First-principles data

Task: estimate the LDA result for orthorhombic HPbOCl (space group #62).
Answer: theoretical band gap 3.12 eV

Q: What does PBE+U give for orthorhombic FeZnRbF6 (space group #74)?
A: The formation energy is -2.78 eV per atom.

Task: estimate the PBE result for monoclinic Ni3PtSi4 (space group #6) (ε_biax = -1.5% in the (100) plane, all other strains zero).
Answer: density of states within about 0.2 eV of the Fermi level 0.287 states/eV per atom, energy relative to the unstrained cell 7.443 meV/atom and mean in-plane stress, positive in tension -6.232 GPa

Q: What does PBE give for a 2D form of Bi2BrICl4?
A: The hole mass (harmonic mean over directions) is 2.828 m_e.